Computed values

| crystal | case | functional | remark | result |
|---|---|---|---|---|
| amorphous SiO2 with 4.1 OH per nm² | reaction O-H* + SiH3Cl → O-SiH2Cl* + H2, 1.45 nm² cell, gas at 10 Pa | transition-state theory on optB88-vdW//r2SCAN+rVV10 | r2SCAN+rVV10 missed its lab check on sticking probabilities; one patch of a glass that a learned potential made; the slab has a lower form; with estimated vibrations | log10 of the net rate per site in s⁻¹ at 150 °C, ignoring competing reactions -7.4; log10 of the net rate per site in s⁻¹ at 250 °C, ignoring competing reactions -5.9; log10 of the net rate per site in s⁻¹ at 350 °C, ignoring competing reactions -4.8; log10 of the net rate per site in s⁻¹ at 450 °C, ignoring competing reactions -4.1 |
| bare W(110) | reaction Hf(NMe2)4 → Hf(NMe2)3* + NMe2* (Hf(NMe2)4 = tetrakis(dimethylamido)hafnium) at a full inhibitor layer of hexanethiol (bound by HexSH → C6H13S* + ½ H2; 6.1 per nm²), less one molecule per cell,, 1.48 nm² cell, gas at 10 Pa | transition-state theory on optB88-vdW//r2SCAN+rVV10 | not checked against measurements; from a constrained structure, not a true saddle; the final products' energy is unknown; the reference layer relaxed to a lower form; with estimated vibrations | log10 of the net rate per site in s⁻¹ at 150 °C, ignoring competing reactions -84.4; log10 of the net rate per site in s⁻¹ at 250 °C, ignoring competing reactions -69.6; log10 of the net rate per site in s⁻¹ at 350 °C, ignoring competing reactions -59.5 |
| a-Si3N4 with 4.3 NH2/nm² and 4.3 NH/nm² | reaction N-H* + Ru(cymene)(chd) → N-Ru(cymene)(chd·H)* (Ru(cymene)(chd) = (1,3-cyclohexadiene)(p-cymene)ruthenium) at a full inhibitor layer of acetylacetone (enol) (bound by Hacac + NH2* → C5H7O2* + NH3; 3.4 per nm²), 1.16 nm² cell, gas at 10 Pa | transition-state theory on rev-vdW-DF2//r2SCAN+rVV10 | not checked against measurements; from a constrained structure, not a true saddle; its edge-sharing tetrahedra may be unusually reactive; one patch of a glass that a learned potential made; the final products' energy is unknown; the slab has a lower form; with estimated vibrations | log10 of the net rate per site in s⁻¹ at 150 °C, ignoring competing reactions -64.8; log10 of the net rate per site in s⁻¹ at 250 °C, ignoring competing reactions -52.6; log10 of the net rate per site in s⁻¹ at 350 °C, ignoring competing reactions -44.3 |
| a-HfO2 with a surface OH coverage of 6.7 per nm² | reaction O-H* + butanal → O-(butanal·H)*, 1.19 nm² cell, gas at 10 Pa | transition-state theory on optB88-vdW//r2SCAN+rVV10 | r2SCAN+rVV10 missed its lab check on sticking probabilities; includes a surface proton's move; one patch of a glass that a learned potential made; other bonds change too; the product can fall back, so it assumes a further step that takes 1 s; with estimated vibrations | log10 of the net rate per site in s⁻¹ at 150 °C, ignoring competing reactions -7.6; log10 of the net rate per site in s⁻¹ at 250 °C, ignoring competing reactions -8.5; log10 of the net rate per site in s⁻¹ at 350 °C, ignoring competing reactions -9.3; log10 of the net rate per site in s⁻¹ at 450 °C, ignoring competing reactions -9.9 |
| clean TiN(100) surface | reaction [C6H6N]* + MoCl5 → Cl* + [C6H6N]MoCl4 at a full inhibitor layer of aniline (bound by aniline → C6H6N* + ½ H2; 4.5 per nm²), 1.78 nm² cell, gas at 10 Pa | transition-state theory on r2SCAN+rVV10 | not checked against measurements; from a constrained structure, not a true saddle; in the adsorbed product the ligand only bridges to the surface; its electronic state is in doubt; other bonds change too; the adsorbed precursor is ionized, so this holds only at about one per cell; the top may be a constrained point on the way into the layer; with estimated vibrations | log10 of the net rate per site in s⁻¹ at 250 °C, ignoring competing reactions -7.7; log10 of the net rate per site in s⁻¹ at 400 °C, ignoring competing reactions -6.4; log10 of the net rate per site in s⁻¹ at 550 °C, ignoring competing reactions -5.6 |
| a-Al2O3 with a surface OH coverage of 7.2 per nm² | reaction O-H* + Ru(EtCp)(dmpd) → O-Ru(EtCp)* + Hdmpd (Ru(EtCp)(dmpd) = (2,4-dimethylpentadienyl)(ethylcyclopentadienyl)ruthenium), 1.11 nm² cell, gas at 10 Pa | transition-state theory on HSE06-D3(BJ)//r2SCAN+rVV10 | r2SCAN+rVV10 missed its lab check on sticking probabilities; crowded by its periodic images; one patch of a glass that a learned potential made; the slab has a lower form | log10 of the net rate per site in s⁻¹ at 150 °C, ignoring competing reactions -5.4; log10 of the net rate per site in s⁻¹ at 250 °C, ignoring competing reactions -4.2; log10 of the net rate per site in s⁻¹ at 350 °C, ignoring competing reactions -3.9; log10 of the net rate per site in s⁻¹ at 450 °C, ignoring competing reactions -3.7 |
| bare Ru(0001) surface | reaction HfCp(NMe2)3 → C11H22HfN3* + H* (by C-H scission; HfCp(NMe2)3 = (cyclopentadienyl)tris(dimethylamido)hafnium) at a full inhibitor layer of ethanol (bound by EtOH → C2H5O* + ½ H2; 5.7 per nm²), 1.57 nm² cell, gas at 10 Pa | transition-state theory on r2SCAN+rVV10 | not checked against measurements; a product has no bond to the surface, and might desorb; an unconfirmed saddle; assumes that the H is carried off; the inhibitors move aside, over an unknown barrier; with estimated vibrations | log10 of the net rate per site in s⁻¹ at 150 °C, ignoring competing reactions -16.3; log10 of the net rate per site in s⁻¹ at 250 °C, ignoring competing reactions -14.6; log10 of the net rate per site in s⁻¹ at 350 °C, ignoring competing reactions -13.3 |
| bare Cu(100) surface | reaction HfCl4 → HfCl3* + Cl* at a full inhibitor layer of (dimethylamino)trimethylsilane (bound by SiMe3(NMe2) → SiC5H14N* + ½ H2; 2.0 per nm²), less one molecule per cell,, 1.01 nm² cell, gas at 10 Pa | transition-state theory on rev-vdW-DF2//r2SCAN+rVV10 | not checked against measurements; the product can fall back, so it assumes a further step that takes 1 s; with estimated vibrations | log10 of the net rate per site in s⁻¹ at 150 °C, ignoring competing reactions -2.9; log10 of the net rate per site in s⁻¹ at 250 °C, ignoring competing reactions -2.8; log10 of the net rate per site in s⁻¹ at 350 °C, ignoring competing reactions -4.1 |